First-principles data

We ran DFT-PBEsol on the (010) surface of HfMo in Cmmm (14.7 Å film) and found that its electronic density of states near the Fermi level (within about 0.2 eV) is 1.070 states/eV per atom. When the trigonal Cu2HfP2 (0001) surface in P-3m1 (thickness t = 6.1 Å) is calculated with DFT-PBEsol, the electronic density of states near the Fermi level (within about 0.2 eV) is 0.196 states/eV per atom. When the cubic VNiSi (110) surface in F-43m (thickness t = 7.8 Å) is calculated with DFT-PBE (remark: doubtful), the electronic density of states near the Fermi level (within about 0.2 eV) is 0.614 states/eV per atom. When the cubic TiCo2Hg (110) surface in Fm-3m (thickness t = 4.3 Å) is calculated with RPBE, the electronic density of states near the Fermi level (within about 0.2 eV) is 1.111 states/eV per atom. When the monoclinic HfZrN2 (010) surface in C2/m (thickness t = 8.1 Å) is calculated with DFT-PBE, the electronic density of states near the Fermi level (within about 0.2 eV) is 0.581 states/eV per atom. We ran DFT (LDA) on the monoclinic Ta2NbAl9 (100) surface in C2/m (thickness t = 6.8 Å) and found that its electronic density of states near the Fermi level (within about 0.2 eV) is 0.484 states/eV per atom. When platinum is calculated with PBE+rVV10L, the electronic density of states near the Fermi level (within about 0.2 eV) is 1.886 states/eV per atom and the Fermi-surface average of vF is 4.054 10⁵ m/s. When a 2D sheet of alpha-argentic fluoride (number of layers: 2) is calculated with DFT (LDA), the electronic density of states near the Fermi level (within about 0.2 eV) is 0.630 states/eV per atom.